Computed values

Compound & System & Functional & Remark & Transition level above valence band of 4H-SiC (-1/-2) [eV] & Transition level below conduction band of 4H-SiC (-1/-2) [eV] & Transition level above valence band of amorphous SiO2 (-1/-2) [eV] & Transition level below conduction band of amorphous SiO2 (-1/-2) [eV] \\
\hline
C interstitial defect in the vicinity of the nitrided SiO$_{2}$/4H-SiC{0001} polar-face interface & 1.2 Å into the amorphous SiO2 from interface 1, the Si face, (0001), of 4H-SiC against nitrided SiO2, bonded to 1 C + 1 H at charge +2, bonded to 1 C + 1 H + 2 Si at charge -2 & HSE06 & one site in one model; a metastable level; the defect moves or rebonds away from this site; this method missed its lab check & 3.09 & 0.05 & 5.64 & 1.83 \\